Computed values

Formula & Space group & experiment & Theory & Result \\
\hline
skutterudite Os4EuSb12 & - & - & HSEsol & spin magnetic moment of Eu 6.96 μB; spin magnetic moment of Os 0.00 μB \\
InCdCsTe3 & C2/c, #15 & - & SCAN & heat of formation -0.74 eV/atom \\
Ta4AlC3 & P63/mmc & bulk modulus 261 GPa (high-pressure X-ray diffraction) & revPBE & compression modulus 231 GPa \\
Zr5Ge3 & P6_3/mcm, #193 & - & optB88-vdW & volume 19.9 Å³ per atom \\